First-principles data

r²SCAN (free layers: 2, k points: 12, layers: 4) run on oxygen on a monolayer of Ir on Pt on Ir(111) at -1.1% strain finished: O adsorption energy at 1/4 ML = -2.11 eV, O adsorption energy from 1/4 to 1/2 ML = -1.62 eV, O adsorption energy from 1/2 to 1 ML = -0.387 eV, change in work function at 1/4 ML = 0.19 eV, upright O vibration at 1/4 ML = 534 cm⁻¹
r²SCAN (four layers) run on oxygen on Pd(111) finished: O adsorption energy at 1/4 ML = -1.59 eV, change in work function at 1/4 ML = 0.52 eV
HSE06 run on O-covered W(110) finished: O adsorption energy at 1/4 ML = -4.23 eV, O adsorption energy from 1/4 to 1/2 ML = -4.13 eV, O adsorption energy from 1/2 to 1 ML = -3.60 eV, change in work function at 1/4 ML = -0.04 eV